When Na2O (Fm-3m) (under 15 GPa) is calculated with PBE+D3(BJ), the electron band mass is 0.37 m₀. When antifluorite Rb2S (Fm-3m) (-0.8% biaxial strain parallel to (001)) is calculated with MS2, the electron band mass is 0.37 m₀. We ran PBEsol on cubic BN (-3% biaxial strain parallel to (110)) and found that its electron band mass is 0.38 m₀. We ran PBE on B3 AlP (+0.5% biaxial strain parallel to (001)) (remark: doubtful: the result may have an error that comes from the set-up or the analysis) and found that its electron band mass is 0.34 m₀. We ran PBEsol on TiSiO4 (F-43m) and found that its electron band mass is 3.62 m₀. We ran LDA on ZnSiN2 (R-3m) (-1.6% biaxial strain parallel to (0001)) and found that its electron band mass is 0.45 m₀. We ran PBEsol on rock-salt SrS (Fm-3m) (+0.5% uniaxial strain along [001]) (remark: doubtful) and found that its electron band mass is 0.40 m₀. We ran r2SCAN on MgZnO2 (P3m1) (ε_[0001] = +3%, uniaxial) and found that its electron band mass is 0.28 m₀.